Mo(CH₃NCH₂) on β-Mo₂N(001) with both Mo and N atoms in the terminating layer by r2SCAN+rVV10//rev-vdW-DF2 (remark: the same calculation in rev-vdW-DF2 missed its lab check) => formation energy (against Mo(s), CH4(g), NH3(g) and H2(g)) 2.85 eV
Ru–(cyclic CCHCHCHCH) fragment on the Ru(0001) surface by RPBE//rev-vdW-DF2 (remark: the same calculation in rev-vdW-DF2 missed its lab check) => formation energy (against Ru(s), CH4(g) and H2(g)) 7.20 eV
CH₂(ads) on Mo₃Si(110) with Si termination by RPBE//rev-vdW-DF2 (remark: the same calculation in rev-vdW-DF2 missed its lab check) => formation energy (against CH4(g) and H2(g)) 1.28 eV
Al(Me-amd) adsorbed on Al/Co-terminated CoAl(110), Me-amd: N,N'-dimethylacetamidinate by rev-vdW-DF2 (remark: this method missed its lab check) => formation energy (against Al(s), CH4(g), NH3(g) and H2(g)) 1.68 eV
CHOH on Ni-terminated delta-Ni₂Si(100) (axes b < a < c) by RPBE//rev-vdW-DF2 (remark: the same calculation in rev-vdW-DF2 missed its lab check) => formation energy (against CH4(g), H2O(g) and H2(g)) 2.21 eV
SiH adsorbed on Si-terminated t-MoSi₂(112) by rev-vdW-DF2 (remark: this method missed its lab check; the surface itself rearranges) => formation energy (against SiH4(g) and H2(g)) -0.31 eV
Cp adsorbed on Al-terminated Al3Ti(110) by RPBE//rev-vdW-DF2 (remark: the same calculation in rev-vdW-DF2 missed its lab check) => formation energy (against CH4(g) and H2(g)) 6.44 eV
H interstitial near the amorphous Al₂O₃/amorphous In₃GaZn₂O₈ interface, 3.2 Å into the amorphous Al2O3 from interface 1, bonded to 1 O at charge +1, bonded to 2 Al + 1 Zn at charge -1, Fermi level at the VBM of amorphous In3GaZn2O8, against H2 molecules by HSE06 (remark: one site in one model; not checked against measurements) => formation energy (charge +1) -2.91 eV, formation energy (charge 0) 2.58 eV
CN adsorbed on N-terminated ε-TaN(10-11) by rev-vdW-DF2 (remark: this method missed its lab check) => formation energy (against CH4(g), NH3(g) and H2(g)) 0.84 eV
CH₃C(C)CH₃ adsorbed on the Rh(111) surface by RPBE//rev-vdW-DF2 (remark: the same calculation in rev-vdW-DF2 missed its lab check) => formation energy (against CH4(g) and H2(g)) 3.81 eV
Ni(cyclo[CCHCHCHCH])Cp adsorbed on Ni(111) by optB88-vdW//rev-vdW-DF2 (remark: the same calculation in rev-vdW-DF2 missed its lab check) => formation energy (against Ni(s), CH4(g) and H2(g)) 9.90 eV
CHCN adsorbed on the Co(0001) surface by rev-vdW-DF2 (remark: this method missed its lab check) => formation energy (against CH4(g), NH3(g) and H2(g)) 3.26 eV